DFT results

triclinic ZrS₂I₂ (No. 2), two-dimensional structure, 3 ML; HSE06+D3; CBM depth below vacuum 4.36 eV
hexagonal BaCuSb(11-20) slab (No. 194), film 6.8 angstroms in thickness; r2SCAN+D3(BJ); CBM depth below vacuum 2.92 eV
orthorhombic YGe₂NbO₆(010) slab (No. 38), film 6.2 angstroms in thickness; hybrid DFT (HSE06); CBM depth below vacuum 3.01 eV
monoclinic TeS₂ (No. 5), two-dimensional structure, 2 ML; rev-vdW-DF2; CBM depth below vacuum 4.23 eV
trigonal CdHgSSe(11-20) slab (No. 156), film 8.5 angstroms in thickness; LAK; CBM depth below vacuum 4.36 eV
GdCuO₂, slab cut parallel to the (11-20) plane, thickness: approx. 7 Å, indexing: ordered cell, substitution: Co for outermost Gd; DFT (r2SCAN); CBM depth below vacuum 4.56 eV
Al2Si2O7 (C2/m), (010) surface, 12.2 Å film; WC; CBM depth below vacuum 2.85 eV
monoclinic SrCaO₄(010) slab (No. 12), film 9.5 angstroms in thickness; HISS; CBM depth below vacuum 0.64 eV
tetragonal NaBTiO₄(100) slab (No. 82), film 12.3 angstroms in thickness; HISS; CBM depth below vacuum 3.58 eV
Rb2CuAuCl2Br4 (I4/mmm), (100) surface, 7.4 Å film; HISS; CBM depth below vacuum 5.17 eV
hexagonal ScSH(11-20) slab (No. 187), film 5.2 angstroms in thickness; DFT (LDA); CBM depth below vacuum 4.11 eV
NaMgSb (P4/nmm), (101) surface, 11.8 Å film; PBEsol+D3(BJ); CBM depth below vacuum 4.08 eV
PdGeS₃, Fe(Pd) defect in a sheet, 1 of 4 replaced; hybrid DFT (HSE06) (remark: doubtful); CBM depth below vacuum 4.47 eV
tetragonal Cd₂ZnSeTe₂(100) slab (No. 119), film 6.6 angstroms in thickness; HSEsol; CBM depth below vacuum 3.62 eV
Tl3In2I5 (C2/m), (110) surface, 9.2 Å film; HISS; CBM depth below vacuum 2.82 eV
orthorhombic FrCuO(100) slab (No. 63), film 9.1 angstroms in thickness; DFT (PBEsol); CBM depth below vacuum 1.93 eV
trigonal Ga₂SeS (No. 164), two-dimensional structure, 2 ML; r2SCAN+D3(BJ); CBM depth below vacuum 3.79 eV
rhombohedral HgGaSbTe(11-20) slab (No. 160), film 4.4 angstroms in thickness; DFT (LDA); CBM depth below vacuum 4.16 eV
trigonal KCaSbI₆(11-20) slab (No. 149), film 15.7 angstroms in thickness; DFT (PBEsol); CBM depth below vacuum 4.10 eV
KMnF₃, slab cut parallel to the (100) plane, ca. 9 Å thick, outermost fluorine exchanged for bromine; DFT (LDA); CBM depth below vacuum 4.12 eV
La3NPSb (P21/m), (001) surface, 9.2 Å film; DFT (r2SCAN); CBM depth below vacuum 2.55 eV
monoclinic Ca₂Hf₃O₈(100) slab (No. 12), film 15.7 angstroms in thickness; r2SCAN+rVV10; CBM depth below vacuum 0.46 eV
monoclinic Y₂PbTe₄(001) slab (No. 12), film 20.4 angstroms in thickness; DFT (PBEsol); CBM depth below vacuum 4.95 eV
MgTe (R-3m), sheet, 2 layers; r2SCAN+D4; CBM depth below vacuum 2.98 eV
orthorhombic Al₂GeO₅(001) slab (No. 63), film 4.7 angstroms in thickness; PBEsol+D3; CBM depth below vacuum 3.18 eV
rhombohedral CuP₂BiSe₆ (No. 148), two-dimensional structure, 2 ML; DFT (LDA); CBM depth below vacuum 4.45 eV
tetragonal Cd₂SeTe(100) slab (No. 129), film 4.2 angstroms in thickness; DFT (PBEsol); CBM depth below vacuum 4.14 eV
Rb5H3Cl2 (C2/m), (100) surface, 6.2 Å film; DFT (r2SCAN); CBM depth below vacuum 0.96 eV
orthorhombic Cu₂SnS₃(010) slab (No. 43), film 11.4 angstroms in thickness; DFT (PBEsol); CBM depth below vacuum 4.84 eV
In₈Te₃Se₃S₂, two-dimensional structure; GAM; CBM depth below vacuum 4.12 eV
triclinic BaSiTe₃(010) slab (No. 2), film 7.7 angstroms in thickness; DFT (LDA); CBM depth below vacuum 4.04 eV
orthorhombic AgHS (No. 39), two-dimensional structure, 2 ML; r2SCAN+D3(BJ); CBM depth below vacuum 3.47 eV